Calculated properties

PBEsol gives ordered Rb0.5Na0.5LiO (Pmn2_1) an average volume per atom of 16 Å^3/atom.
PET-MAD-S 1.6 (machine-learned potential) gives YInSc3N5 (Cm) an average volume per atom of 12 Å^3/atom.
PBE+D3(BJ) gives ordered TaW0.5Mo0.5S4 (Cm) an average volume per atom of 18 Å^3/atom.
PBEsol predicts that Pb3ZrHf2O9 (Amm2) has an average volume per atom of 14 Å^3/atom.